rev-vdW-DF2 predicts that the band of the Ru-C stretch of CH2 bonded to C and Ru (mixed with the skeletal bend at C bonded to three C and Ru; 2 modes per cell) at the reacting site after the step O-H* + Ru(EtCp)(dmpd) → O-Ru(dmpd)* + EtCpH (dmpd = 2,4-dimethylpentadienyl) on (101)-oriented alpha-cristobalite SiO2 with 4.9 Q3 Si-OH surface sites per nm² (1.6 nm² cell) (remark: such values missed their lab check in r2SCAN+rVV10; the product may have lower forms) has an intensity-weighted band center in the harmonic approximation of 472 cm⁻¹.